r²SCAN+rVV10 gives tricarbonyl(1,3-cyclohexadiene)ruthenium adsorbed on amorphous SiO2 with 4.1 F per nm² (molecular adsorbate, areal density 0.69 nm⁻²) (remark: one small patch, and a learned potential made the glass; the surface is metastable, as it has a lower form) a net Bader charge of the adsorbate of 0.02 e and an adsorption-induced vacuum level shift of -0.15 eV. r²SCAN+rVV10 gives HNEtMe adsorbed on bare Ru(0001) (molecular adsorbate, areal density 0.99 nm⁻²) a net Bader charge of the adsorbate of 0.09 e and a change in surface work function due to the adsorbate of -1.23 eV. rev-vdW-DF2 gives MoCp(CO)2(NO) adsorbed on Mo(110) precovered with 9.1 NH per nm² (1.75 nm² cell) a net Bader charge of the adsorbate of -2.86 e, a ΔΦ (after minus before adsorption) of 0.08 eV and a highest harmonic wavenumber of the adsorbate of 3156 cm⁻¹.